Computed values

the Si vacancy on Si-terminated C11b MoSi2(112), top atoms shifted to the lowest form found in the cut's own cell
functional: RPBE + transition-state theory with r²SCAN vibrations
remark: the same calculation in r2SCAN missed its lab check on pure metals' adatoms; may depend on the cell's size; this form of the face wouldn't be stable in equilibrium; may not be converged with the cell's size
common logarithm of the surface mass-transport product δD (cm³/s) for diffusion along [11-1] in stoichiometric material at 100 °C: -32.0
common logarithm of the surface mass-transport product δD (cm³/s) for diffusion along [11-1] in stoichiometric material at 300 °C: -23.9
common logarithm of the surface mass-transport product δD (cm³/s) for diffusion along [11-1] in stoichiometric material at 400 °C: -21.7